Computed values

r²SCAN+rVV10 run on freestanding (111)-oriented film of R3-phase HfO2 (5 cation layers thick), indexed on a 5.1 × 5.1 × 5.1 Å cell, with 2 × (O replaced by NH) on each face per 44 Å² cell, faces named by its polarization as cut (remark: not checked against measurements; the film left that phase as it relaxed, and what it became depends on the search) finished: slab excess energy over the bulk crystal and isolated NH3 and H2O at 0 K, divided by the combined area of both faces = 1.987 J/m2, energy measured from bulk monoclinic (P21/c) and reservoirs of free NH3 and H2O at 0 K = 735.4 meV per cation
PBEsol on r²SCAN+rVV10 geometries run on unsupported 2-cation-layer (001) slab cleaved from ferroelectric o-ZrO2 (Pca21), c as the polar axis, uptake of 2 H2O per surface in a 27 Å² cell (remark: not checked against measurements; includes the effect of the field from its faces' net charge; it may have no barrier to the lower form; only metastable) finished: slab energy in excess of the bulk crystal and free H2O at 0 K, divided by the total area of both surfaces = -0.150 J/m2, total energy referenced to the bulk monoclinic (P21/c) crystal and isolated H2O molecules at T = 0 K = -72.5 meV per cation